{"compound": "gaseous NbF5 in the saturated vapor over solid Nb4F20", "system": "molecular crystal, space group C2/m, 1 formula unit per primitive cell", "method": "r²SCAN+rVV10//rev-vdW-DF2", "remark": "the same calculation in rev-vdW-DF2 missed its lab check on differences between like compounds; melting and decomposition are ignored", "mole fraction (at the temperature where the vapor pressure is 1 Torr)": 0.86}
{"compound": "gaseous Ga2I6 in the saturated vapor over solid Ga2I6", "system": "crystal of discrete molecules packed in P21/c, 2 f.u. in the primitive cell", "method": "rev-vdW-DF2", "remark": "this method missed its lab check on differences between like compounds; melting and decomposition are ignored; this functional's sublimation energies depend on the pseudopotentials", "mole fraction (at the temperature where the vapor pressure is 1 Torr)": 0.023}
{"compound": "gaseous ZnC10H15 in the saturated vapor over solid Zn2(C5Me5)2", "system": "crystal of discrete molecules packed in P-1, 2 f.u. in the primitive cell", "method": "r²SCAN+rVV10//rev-vdW-DF2", "remark": "the same calculation in rev-vdW-DF2 missed its lab check on differences between like compounds; melting and decomposition are ignored; a very soft mode may overstate the entropy and pressure", "mole fraction (at the temperature where the vapor pressure is 1 Torr)": 2.8e-11}
{"compound": "gaseous TiC10H30N6Si in the saturated vapor over solid Ti2(C6H18N4Si)2(NMe2)4 (C6H18N4Si has SMILES CN(C)[Si]([N-2])(N(C)C)N(C)C)", "system": "crystalline molecular solid, P-1 symmetry, primitive-cell Z = 1", "method": "rev-vdW-DF2", "remark": "this method missed its lab check on differences between like compounds; melting and decomposition are ignored; this method overstates metal-organics' vapor pressures, on average over tenfold; this functional's sublimation energies depend on the pseudopotentials", "mole fraction (at the temperature where the vapor pressure is 1 Torr)": 7.4e-16}
{"compound": "gaseous Sn2F4 in the saturated vapor over solid Sn2F4", "system": "molecules joined by long bonds, space group C2/c, 4 formula units per primitive cell", "method": "r²SCAN+rVV10//rev-vdW-DF2", "remark": "the same calculation in rev-vdW-DF2 missed its lab check on differences between like compounds; melting and decomposition are ignored", "mole fraction (at the temperature where the vapor pressure is 1 Torr)": 0.63}
{"compound": "gaseous W2Br8S2 in the saturated vapor over solid W2Br8S2", "system": "crystal of discrete molecules packed in P21/c, 2 f.u. in the primitive cell", "method": "r²SCAN-D4//rev-vdW-DF2", "remark": "the same calculation in rev-vdW-DF2 missed its lab check on differences between like compounds; melting and decomposition are ignored; the crystal's vibrations may need more k-points", "mole fraction (at the temperature where the vapor pressure is 1 Torr)": 5.8e-08}
{"compound": "gaseous Os3(CO)12 in the saturated vapor over solid Os3(CO)12", "system": "molecular crystal, space group P21/c, 4 formula units per primitive cell", "method": "PBE0-D4//rev-vdW-DF2", "remark": "the same calculation in rev-vdW-DF2 missed its lab check on differences between like compounds; melting and decomposition are ignored; this method overstates metal-organics' vapor pressures, on average over tenfold", "mole fraction (at the temperature where the vapor pressure is 1 Torr)": 1}
{"compound": "gaseous Zn2(C8H18NO)2(Et)2 in the saturated vapor over solid Zn2(C8H18NO)2(Et)2 (C8H18NO has SMILES CC(CN(C)C)C(C)(C)[O-])", "system": "crystal of discrete molecules packed in P21/c, 2 f.u. in the primitive cell", "method": "rev-vdW-DF2", "remark": "this method missed its lab check on differences between like compounds; melting and decomposition are ignored; this method overstates metal-organics' vapor pressures, on average over tenfold; this functional's sublimation energies depend on the pseudopotentials", "mole fraction (at the temperature where the vapor pressure is 1 Torr)": 0.99}
{"compound": "gaseous ZnC12H29N3O in the saturated vapor over solid Zn2(C10H24N3O)2(Et)2 (C10H24N3O has SMILES CN(C)CC([O-])(CN(C)C)CN(C)C)", "system": "crystalline molecular solid, P-1 symmetry, primitive-cell Z = 1", "method": "rev-vdW-DF2", "remark": "this method missed its lab check on differences between like compounds; melting and decomposition are ignored; this method overstates metal-organics' vapor pressures, on average over tenfold; this functional's sublimation energies depend on the pseudopotentials", "mole fraction (at the temperature where the vapor pressure is 1 Torr)": 1}
{"compound": "gaseous Ti2(C6H15NSi)2(NMe2)4 in the saturated vapor over solid Ti2(C6H15NSi)2(NMe2)4 (C6H15NSi has SMILES CC(C)(C)[Si](C)(C)[N-2])", "system": "crystal of discrete molecules packed in P21/c, 2 f.u. in the primitive cell", "method": "PBE0-D4//rev-vdW-DF2", "remark": "the same calculation in rev-vdW-DF2 missed its lab check on differences between like compounds; melting and decomposition are ignored; this method overstates metal-organics' vapor pressures, on average over tenfold", "mole fraction (at the temperature where the vapor pressure is 1 Torr)": 1}
{"compound": "gaseous MoC4F6O4 in the saturated vapor over solid Mo2(O2CCF3)4", "system": "crystalline molecular solid, P-1 symmetry, primitive-cell Z = 1", "method": "rev-vdW-DF2", "remark": "this method missed its lab check on differences between like compounds; melting and decomposition are ignored; this method overstates metal-organics' vapor pressures, on average over tenfold; a very soft mode may overstate the entropy and pressure; this functional's sublimation energies depend on the pseudopotentials", "mole fraction (at the temperature where the vapor pressure is 1 Torr)": 1.9e-41}
{"compound": "gaseous MoCl5 in the saturated vapor over solid Mo2Cl10", "system": "crystalline molecular solid, P-1 symmetry, primitive-cell Z = 1", "method": "PBE0-D4//rev-vdW-DF2", "remark": "the same calculation in rev-vdW-DF2 missed its lab check on differences between like compounds; melting and decomposition are ignored; the crystal has an imaginary mode; the crystal's vibrations may need more k-points; the crystal's electronic state is unsure", "mole fraction (at the temperature where the vapor pressure is 1 Torr)": 1}
{"compound": "gaseous In2(C2H6NO)2(Me)4 in the saturated vapor over solid In2(C2H6NO)2(Me)4 (C2H6NO has SMILES CN(C)[O-])", "system": "molecular crystal, space group P21/c, 2 formula units per primitive cell, hypothetical packing copied from the Ga analogue", "method": "rev-vdW-DF2", "remark": "this method missed its lab check on differences between like compounds; melting and decomposition are ignored; this method overstates metal-organics' vapor pressures, on average over tenfold; the real compound may be bridged, and far less volatile; this functional's sublimation energies depend on the pseudopotentials", "mole fraction (at the temperature where the vapor pressure is 1 Torr)": 1}
{"compound": "gaseous Ga2(NHtBu)2Cl4 in the saturated vapor over solid Ga2(NHtBu)2Cl4", "system": "crystal of discrete molecules packed in P21/c, 2 f.u. in the primitive cell", "method": "rev-vdW-DF2", "remark": "this method missed its lab check on differences between like compounds; melting and decomposition are ignored; this method overstates metal-organics' vapor pressures, on average over tenfold; a very soft mode may overstate the entropy and pressure; this functional's sublimation energies depend on the pseudopotentials", "mole fraction (at the temperature where the vapor pressure is 1 Torr)": 1}
{"compound": "gaseous GaC6H13O3 in the saturated vapor over solid Ga2(C4H7O3)2(Me)4 (C4H7O3 has SMILES COC(=O)C(C)[O-])", "system": "molecular crystal, space group P21/c, 2 formula units per primitive cell", "method": "r²SCAN+rVV10//rev-vdW-DF2", "remark": "the same calculation in rev-vdW-DF2 missed its lab check on differences between like compounds; melting and decomposition are ignored", "mole fraction (at the temperature where the vapor pressure is 1 Torr)": 0.11}
{"compound": "gaseous In3(C2H6Sb)3(Me)6 in the saturated vapor over solid In3(C2H6Sb)3(Me)6 (C2H6Sb has SMILES [CH3][Sb-][CH3])", "system": "crystal of discrete molecules packed in P21/c, 4 f.u. in the primitive cell", "method": "r²SCAN-D4//rev-vdW-DF2", "remark": "the same calculation in rev-vdW-DF2 missed its lab check on differences between like compounds; melting and decomposition are ignored; this method overstates metal-organics' vapor pressures, on average over tenfold; a very soft mode may overstate the entropy and pressure", "mole fraction (at the temperature where the vapor pressure is 1 Torr)": 1}
{"compound": "gaseous NbCl5 in the saturated vapor over solid Nb2Cl10", "system": "crystal of discrete molecules packed in P21/c, 2 f.u. in the primitive cell", "method": "r²SCAN-D4//rev-vdW-DF2", "remark": "the same calculation in rev-vdW-DF2 missed its lab check on differences between like compounds; melting and decomposition are ignored", "mole fraction (at the temperature where the vapor pressure is 1 Torr)": 1}
{"compound": "gaseous AlC9H19N2 in the saturated vapor over solid Al2(C7H13N2)2(Me)4 (C7H13N2 has SMILES CC(C)[N-]C1=NCCC1)", "system": "crystal of discrete molecules packed in P21/c, 2 f.u. in the primitive cell", "method": "rev-vdW-DF2", "remark": "this method missed its lab check on differences between like compounds; melting and decomposition are ignored; this method overstates metal-organics' vapor pressures, on average over tenfold; this functional's sublimation energies depend on the pseudopotentials", "mole fraction (at the temperature where the vapor pressure is 1 Torr)": 1}
{"compound": "gaseous Ga2(mmp)2Cl4 in the saturated vapor over solid Ga2(mmp)2Cl4", "system": "crystal of discrete molecules packed in P21/c, 2 f.u. in the primitive cell", "method": "PBE0-D4//rev-vdW-DF2", "remark": "the same calculation in rev-vdW-DF2 missed its lab check on differences between like compounds; melting and decomposition are ignored; this method overstates metal-organics' vapor pressures, on average over tenfold", "mole fraction (at the temperature where the vapor pressure is 1 Torr)": 1}
{"compound": "gaseous AlC4Cl2H10N in the saturated vapor over solid Al2(NHtBu)2Cl4", "system": "hypothetical molecular crystal built by substitution into the Ga analogue's structure, P21/c, 2 f.u. per primitive cell", "method": "r²SCAN+rVV10//rev-vdW-DF2", "remark": "the same calculation in rev-vdW-DF2 missed its lab check on differences between like compounds; melting and decomposition are ignored; a very soft mode may overstate the entropy and pressure", "mole fraction (at the temperature where the vapor pressure is 1 Torr)": 8.4e-12}
{"compound": "gaseous ZrC20H40O5 in the saturated vapor over solid Zr2(thd)2(OiPr)6", "system": "molecular crystal, space group P-1, 1 formula unit per primitive cell, an ordered model of a disordered crystal", "method": "PBE0-D4//rev-vdW-DF2", "remark": "the same calculation in rev-vdW-DF2 missed its lab check on differences between like compounds; melting and decomposition are ignored; this method overstates metal-organics' vapor pressures, on average over tenfold; a very soft mode may overstate the entropy and pressure", "mole fraction (at the temperature where the vapor pressure is 1 Torr)": 0.56}
{"compound": "gaseous Cu2(C14H25N2O)2 in the saturated vapor over solid Cu2(C14H25N2O)2 (C14H25N2O has SMILES COC(=NC1CCCCC1)[N-]C1CCCCC1)", "system": "molecular crystal, space group P21/c, 2 formula units per primitive cell", "method": "rev-vdW-DF2", "remark": "this method missed its lab check on differences between like compounds; melting and decomposition are ignored; this method overstates metal-organics' vapor pressures, on average over tenfold; a very soft mode may overstate the entropy and pressure; this functional's sublimation energies depend on the pseudopotentials", "mole fraction (at the temperature where the vapor pressure is 1 Torr)": 1}
{"compound": "gaseous HfCl4 in the saturated vapor over solid HfCl4", "system": "polymeric chains, space group P2/c, 2 formula units in the primitive cell", "method": "r²SCAN-D4//rev-vdW-DF2", "remark": "the same calculation in rev-vdW-DF2 missed its lab check on differences between like compounds; melting and decomposition are ignored", "mole fraction (at the temperature where the vapor pressure is 1 Torr)": 1}
{"compound": "gaseous HfI4 in the saturated vapor over solid HfI4", "system": "polymeric chains, space group C2/c, 4 formula units in the primitive cell", "method": "r²SCAN-D4//rev-vdW-DF2", "remark": "the same calculation in rev-vdW-DF2 missed its lab check on differences between like compounds; melting and decomposition are ignored; the crystal's vibrations may need more k-points", "mole fraction (at the temperature where the vapor pressure is 1 Torr)": 1}